Simulation summary

* C16H12F3NO4S [P-1]: r2SCAN+rVV10 modulus of the sulfur nuclear quadrupole coupling e²Qq/h 13.3 MHz, S NQR frequency ν_NQR (highest line) 6.68 MHz
* LiBa3Re2O9 [P-3m1]: r²SCAN DOS(E_F) (with SOC) 0.21 per eV per atom
* Gd3ONTe2 [Pnma]: r²SCAN electron m* (∥ b) 0.27 m_e, effective mass of electrons along the crystallographic a axis 23 m_e
* Ba6P2N [P21/c]: r2SCAN+rVV10 local magnetic moment on N 0.03 μB